First-principles data

AgCrO3F (space group C2/m), point defect N(O) (1-fold site), 8.33% N-doped; optB88-vdW; M_tot per cell 1 Bohr magnetons; maximum local spin moment 0.349 Bohr magnetons
Ti5Co4Pd (space group P4/mmm), point defect Zn(Co) (13-fold site), 1-in-16 replacement; DFT (PBEsol) (remark: doubtful); M_tot per cell 9.702 Bohr magnetons
MnSb4Se7 (space group C2/m), neutral point defect V(Se) (next to 1 Mn and 3 Sb), supercell of 36 atoms; DFT (PBEsol) (remark: not the ground state); M_tot per cell 15 Bohr magnetons; maximum local spin moment 4.211 Bohr magnetons
K2Li2ZrTe4 (space group C2), Sb substituting for Zr, 1 in 4; r2SCAN+rVV10; M_tot per cell 1 Bohr magnetons; maximum local spin moment 0.122 Bohr magnetons